We ran optB88-vdW//rev-vdW-DF2 on the reaction C₂H₅* → CH₃CH* + H* on Al-terminated D023-ZrAl₃(110) (remark: not checked against measurements) and found that its reaction energy (each species adsorbed separately) is -0.12 eV.
When the reaction Si-N + CH3OH → Si-OCH3 + H-N of one molecule with one Si-N bond in amorphous Si2N2O (at one 1.69 Å bond picked as typical, with the attacked Si bonded to 1 O and 3 N, and the leaving N to 3 Si at angles of 90° and 156° to the bond) is calculated with r2SCAN+rVV10 (remark: this method missed its lab check on reaction energies; a learned potential made the glass; other bonds change too; the attacked bond doesn't fully break), the reaction energy (from the free gas and the empty glass, negative if favourable) is 2.61 eV.
When the surface reaction BOC(CH₃)(CHC(CH₃)(O))(ads) → acac(ads) + B(ads) on Rh(100) (acac: acetylacetonate) is calculated with rev-vdW-DF2 (remark: not checked against measurements), the reaction energy (each species adsorbed separately) is 0.23 eV.
We ran RPBE//r2SCAN+rVV10 on the reaction B-O-H* + InMe3 → B-O-InMe2* + CH4 (next cycle's ligand exchange; following O-H* + BCl3 → O-BCl2* + HCl and then O-BCl2* + H2O → O-BCl(OH)* + HCl and then O-BCl(OH)* + H2O → O-B(OH)2* + HCl; the grafted B is bonded to one O of the surface) on α-cristobalite SiO₂(101) with a single-silanol surface concentration of 4.9 × 10¹⁴ cm⁻² (computational cell spanning 1.63 nm^2) (remark: not checked against measurements; other bonds change too) and found that its reaction energy (from the separated reactants to the separated products) is -1.01 eV, its reaction energy (from the separated reactants to the adsorbed products, before desorption) is -0.90 eV and its desorption energy of the gaseous product is -0.11 eV.